Simulation summary

At the HSEsol level, In<sub>2</sub>GaP<sub>2</sub>Sb (space group I-4m2) (pressure: 1 GPa) shows a calculated electronic band gap of 0.77 eV.
According to GGA-PBEsol, Ba<sub>2</sub>BiBr (space group C2/m) has a highest phonon frequency at q = 0 for the cell used in the calculation of 102.7 cm^-1.
According to r²SCAN, SrRu<sub>2</sub>As<sub>2</sub> (space group I4/mmm) has a density of states within about 0.2 eV of the Fermi energy of 0.333 states/eV per atom.
At the TM level, Mo<sub>4</sub>RuAlN<sub>2</sub> (space group P-6m2) (remark: doubtful: it includes the strain energy of another functional's geometry) shows a ΔH<sub>f</sub> of -0.18 eV/atom.
According to r²SCAN+rVV10, Sc2InAlN4 (space group Pm) (+1.5% biaxial strain in the (010) plane) has a volume per atom of 13.7 A^3/atom.
According to HSE, MoAlO<sub>4</sub> (space group Cmmm) (keeping the MoInO<sub>4</sub> lattice) (remark: doubtful: differences from other cells or methods may come from unequal k-meshes, smearings or other settings) has a highest spin moment of any atom of 0.696 Bohr magnetons.
According to HSE, Ag<sub>5</sub>Au (space group Pmmm) has a calculated electronic band gap of 0.00 eV.
At the PET-MAD-S 1.6 (machine-learned potential) level, Cs<sub>2</sub>Mg<sub>2</sub>PSb (space group P4mm) shows a ΔH<sub>f</sub> of -0.75 eV/atom.